Computed values

TPSS run on NiAu2CuSn2 [Immm], at 16 GPa finished: DOS near E_F (about ±0.2 eV) = 0.369 states/eV per atom
LDA (VWN) run on tetragonal BaZn2GaGe [I-4m2], in the BaAu2GaGe lattice finished: DOS near E_F (about ±0.2 eV) = 0.432 states/eV per atom
vdW-DF-cx run on hexagonal TaRuAl [P-62m] finished: DOS near E_F (about ±0.2 eV) = 0.514 states/eV per atom
DFT-PBEsol run on monoclinic K6Hg3O [C2/m], at a pressure of 1 GPa finished: DOS near E_F (about ±0.2 eV) = 0.545 states/eV per atom
DFT-PBEsol run on rhombohedral Mn [R-3m] finished: DOS near E_F (about ±0.2 eV) = 1.385 states/eV per atom, average v_F = 2.947 10⁵ m/s
r²SCAN+rVV10 run on Ni3N [P6322], +2.4% biaxial strain in the (10-10) plane finished: DOS near E_F (about ±0.2 eV) = 0.572 states/eV per atom, strain energy = 10.28 meV per atom, direction-averaged in-plane stress σ_ip (positive for tension) = 6.979 GPa
DFT-PBEsol run on orthorhombic TiRu2AgAl2 [Cmmm] finished: DOS near E_F (about ±0.2 eV) = 0.541 states/eV per atom, isotropically averaged Drude plasma energy = 4.253 eV, (ρλ)_avg over directions = 12.19 10⁻¹⁶ Ω m²
v2-sregTM run on YScPt4Al2 [P-6m2] finished: DOS near E_F (about ±0.2 eV) = 0.542 states/eV per atom
WC run on monoclinic TaMo5 [P2/m], under uniaxial strain of -1% in the [100] direction finished: DOS near E_F (about ±0.2 eV) = 0.504 states/eV per atom, strain energy = 1.512 meV per atom, σ (uniaxial, tension positive) = -3.060 GPa
SG4 run on rhombohedral Al2Cu3Ge [R-3m] finished: DOS near E_F (about ±0.2 eV) = 0.368 states/eV per atom
DFT (LDA) run on W2Nb [Cmcm], -1.2% biaxial strain in the (100) plane finished: DOS near E_F (about ±0.2 eV) = 0.402 states/eV per atom, strain energy = 7.905 meV per atom, direction-averaged in-plane stress σ_ip (positive for tension) = -6.560 GPa
DFT (r2SCAN) run on tetragonal ZrMoN [P4/nmm] finished: DOS near E_F (about ±0.2 eV) = 0.398 states/eV per atom
DFT (LDA) run on orthorhombic Sr2Mg2PdPtSi4 [C222], +0.75% (100) biaxial strain finished: DOS near E_F (about ±0.2 eV) = 0.313 states/eV per atom, strain energy = 1.192 meV per atom, direction-averaged in-plane stress σ_ip (positive for tension) = 1.420 GPa
TM run on rhombohedral Ti2GaN [R-3m], at a pressure of 5 GPa finished: DOS near E_F (about ±0.2 eV) = 0.381 states/eV per atom, average v_F = 3.677 10⁵ m/s
hybrid DFT (HSE06) run on cubic TaRuNiZn [F-43m] finished: DOS near E_F (about ±0.2 eV) = 0.586 states/eV per atom, average v_F = 4.395 10⁵ m/s, c11 = 166.4 GPa, c12 = 251.2 GPa, c44 = 104.3 GPa
PBEsol+SOC run on SrCo2Ge2 [I4/mmm] finished: DOS near E_F (about ±0.2 eV) = 0.498 states/eV per atom